Computed values

| compound | theory | remark | reaction energy without zero-point or thermal corrections [eV] | ΔG$_{rxn}$ (200 °C, each gas at 1 bar) [eV] | ΔG$_{rxn}$ (300 °C, each gas at 1 bar) [eV] | ΔG$_{rxn}$ (400 °C, each gas at 1 bar) [eV] |
|---|---|---|---|---|---|---|
| the reaction Mo(C6H6)(CO)3(g) + 3 N2O(g) → Mo(s) + C6H6(g) + 3 CO2(g) + 3 N2(g) | RPBE//rev-vdW-DF2 | this method missed its lab check, putting depositions too far uphill | -8.48 | -10.49 | -10.88 | -11.27 |
| reaction 1/2 [RuCl2(CO)3]2(g) + H2(g) → Ru(s) + 3 CO(g) + 2 HCl(g) | RPBE//rev-vdW-DF2 | this method missed its lab check, putting depositions too far uphill | 2.64 | -0.05 | -0.56 | -1.07 |
| reaction Rh(CH2CHCH2)3(g) + 3/2 CH3OH(g) → Rh(s) + 3/2 HCHO(g) + 9/2 C2H2(g) + 9/2 H2(g) | rev-vdW-DF2 | this method missed its lab check, putting depositions too far uphill | 11.57 | 4.74 | 3.59 | 2.44 |